Simulation summary

ZrTi2InC in P4/mmm; r²SCAN; unscreened plasma energy of free electrons: 2.88 eV; lowest plasmon: 16.19 eV; sunlight absorbed by an opaque piece: 51 %; daylight through a 10 nm film: 18 %; width of hyperbolic range: 0.00 eV; mean interband ε2 from 800 to 2500 nm: 19